Q: What does RPBE give for grain boundary self-diffusion along the (11$\bar{2}$3)[1$\bar{1}$00] symmetric tilt boundary in hcp Ru (remark: the same calculation in r2SCAN missed its lab check)?
A: The V_Ru formation energy is 1.52 eV and the energy of formation of a Ru self-interstitial is 1.60 eV.

Q: What does r²SCAN give for Ru self-diffusion along the coincidence interface of Ru(0001) with TiN(001) (matched at 16:11 surface cells, rotated by 4.3°, TiN strained by 3.1% and -0.2%) (remark: this method missed its lab check; an idealized interface)?
A: The V_Ru formation energy is 0.50 eV and the energy of formation of a Ru self-interstitial is 3.86 eV.